Calculated properties

Calculations on B2AsP (space group I-42d) with r2SCAN yield a mass density of 4.19 g/cm^3, a ΔE vs. competing phases of 19 meV/atom and a cohesive energy of the solid of 4.93 eV per atom.
Calculations on CsHf2Zr4Si3Te6 (space group #12) with r2SCAN, from the Fermi surface yield a ⟨ω_p⟩ of 2.96 eV.
With r2SCAN, we obtain for TiW2C3 (space group #166) a magnetization M of 0.00 μB/atom.
With Meep, on r2SCAN, we obtain for Ti3W2ReSi12 (space group #21) (gap: HSE06) a mask's best-focus shift between two pitches of 6.9 nm and a dense-line contrast of the mask of 91.0 %.